Calculated properties

Calculations on tetragonal SrNiSn<sub>2</sub>Ge (space group I4mm) with DFT (PBEsol) (remark: without LO-TO splitting) yield a highest zone-center phonon of 253 cm⁻¹. Calculations on hexagonal Nb<sub>4</sub>SiC<sub>2</sub>P (space group P-6m2) with PET-OMat-S (machine-learned potential) (remark: without LO-TO splitting) yield a highest zone-center phonon of 595 cm⁻¹. Calculations on orthorhombic EuAu (space group Cmcm) with PET-OMat-S (machine-learned potential) (remark: without LO-TO splitting) yield a highest zone-center phonon of 102 cm⁻¹. Calculations on cubic LiSrHfNbO<sub>6</sub> (space group F-43m) with MACE-MPA-0+D3(BJ) (machine-learned potential) (remark: without LO-TO splitting) yield a highest zone-center phonon of 896 cm⁻¹. Calculations on orthorhombic Hf<sub>3</sub>Rh (space group Cmcm) with DFT (PBEsol) (remark: without LO-TO splitting) yield a highest zone-center phonon of 161 cm⁻¹. With DFT (PBEsol), we obtain for WRhCoCu (space group F-43m) (remark: without LO-TO splitting) a highest zone-center phonon of 235 cm⁻¹. Calculations on Y2ScInN4 (space group Cmmm) with PET-OMAD-S (machine-learned potential) (remark: without LO-TO splitting) yield a highest zone-center phonon of 615 cm⁻¹. With MACE-MPA-0 (machine-learned potential), we obtain for tetragonal Sr<sub>2</sub>Zr<sub>2</sub>N<sub>5</sub> (space group P4/mmm) (remark: without LO-TO splitting) a highest zone-center phonon of 774 cm⁻¹. With MACE-MPA-0 (machine-learned potential), we obtain for orthorhombic Ru<sub>3</sub>Ni<sub>5</sub> (space group Cmmm) (remark: without LO-TO splitting) a highest zone-center phonon of 203 cm⁻¹. With MACE-MPA-0 (machine-learned potential), we obtain for hexagonal Y<sub>2</sub>Ru<sub>6</sub>Al<sub>3</sub>B (space group P-6m2) (remark: without LO-TO splitting) a highest zone-center phonon of 433 cm⁻¹. With PET-OMat-S (machine-learned potential), we obtain for cubic MnRh<sub>2</sub>S<sub>4</sub> (space group Fd-3m) (remark: without LO-TO splitting) a highest zone-center phonon of 367 cm⁻¹. Calculations on cubic ZrPdAuTl (space group F-43m) with PET-OMat-S (machine-learned potential) (remark: without LO-TO splitting) yield a highest zone-center phonon of 109 cm⁻¹. Calculations on monoclinic CsGeH (space group P2<sub>1</sub>/m) with DFT (PBEsol) (remark: without LO-TO splitting) yield a highest zone-center phonon of 1694 cm⁻¹. Calculations on monoclinic TiPtO<sub>4</sub> (space group P2/m) with SevenNet-l3i5 (machine-learned potential) (remark: without LO-TO splitting) yield a highest zone-center phonon of 754 cm⁻¹. With DFT (PBEsol), we obtain for rhombohedral Mg<sub>2</sub>GaVO<sub>6</sub> (space group R3) (using the Mg<sub>2</sub>InVO<sub>6</sub> cell parameters) (remark: without LO-TO splitting) a highest zone-center phonon of 722 cm⁻¹. With DFT (PBEsol), we obtain for Ga2Al5P7 (space group R3m) (remark: without LO-TO splitting) a highest zone-center phonon of 471 cm⁻¹. Calculations on orthorhombic Ba<sub>2</sub>PtCuAl<sub>4</sub> (space group Amm2) with SevenNet-l3i5 (machine-learned potential) (remark: without LO-TO splitting) yield a highest zone-center phonon of 299 cm⁻¹. With MACE-MPA-0 (machine-learned potential), we obtain for tetragonal Cs<sub>5</sub>AgO<sub>2</sub>Te (space group P4/mmm) (remark: without LO-TO splitting) a highest zone-center phonon of 480 cm⁻¹. Calculations on triclinic C<sub>5</sub>H<sub>5</sub>NSe<sub>3</sub> (space group P-1) with rVV10 (remark: without LO-TO splitting) yield a highest zone-center phonon of 3060 cm⁻¹. With DFT (PBEsol), we obtain for Ru2VO6 (space group P42/mnm) (remark: without LO-TO splitting) a highest zone-center phonon of 729 cm⁻¹. With PET-OMat-S (machine-learned potential), we obtain for hexagonal MnMoP<sub>2</sub> (space group P6<sub>3</sub>/mmc) (remark: without LO-TO splitting) a highest zone-center phonon of 417 cm⁻¹. With PET-OMat-S (machine-learned potential), we obtain for orthorhombic InSn<sub>2</sub>Sb<sub>3</sub> (space group Cmcm) (remark: without LO-TO splitting) a highest zone-center phonon of 122 cm⁻¹. With HSE06+D3(BJ), we obtain for monoclinic C<sub>10</sub>H<sub>4</sub>Br<sub>4</sub>N<sub>2</sub> (space group Cc) (under an applied pressure of 2 GPa) (remark: without LO-TO splitting) a highest zone-center phonon of 3255 cm⁻¹. With DFT (PBEsol), we obtain for Mg2In6N (space group Fm-3m) (remark: without LO-TO splitting) a highest zone-center phonon of 186 cm⁻¹. Calculations on tetragonal Mn<sub>3</sub>Fe<sub>3</sub>Co<sub>2</sub>Ni<sub>2</sub> (space group P4mm) with SevenNet-l3i5 (machine-learned potential) (remark: without LO-TO splitting) yield a highest zone-center phonon of 389 cm⁻¹. With MACE-MPA-0 (machine-learned potential), we obtain for CsInHgSe2 (space group Cmme) (remark: without LO-TO splitting) a highest zone-center phonon of 148 cm⁻¹. With PET-OMat-S (machine-learned potential), we obtain for orthorhombic SmYCo (space group Immm) (remark: without LO-TO splitting) a highest zone-center phonon of 196 cm⁻¹. Calculations on AlB2-type CrB<sub>2</sub> (under biaxial strain of +1.5% in the (0001) plane) with DFT-LDA (remark: without LO-TO splitting) yield a highest zone-center phonon of 894 cm⁻¹. Calculations on rhombohedral Pd<sub>3</sub>Sb<sub>2</sub>Sn<sub>3</sub> (space group R-3m) with DFT (PBEsol) (remark: without LO-TO splitting) yield a highest zone-center phonon of 218 cm⁻¹. Calculations on Sn3As4 (space group P-43m) (at 3 GPa) with DFT (PBEsol) (remark: without LO-TO splitting) yield a highest zone-center phonon of 230 cm⁻¹. Calculations on WCo2Al3 (space group P4/mmm) with DFT (PBEsol) (remark: without LO-TO splitting) yield a highest zone-center phonon of 390 cm⁻¹. With r2SCAN meta-GGA, we obtain for tetragonal PdCu<sub>2</sub>Ag (space group P4/mmm) (remark: without LO-TO splitting) a highest zone-center phonon of 219 cm⁻¹.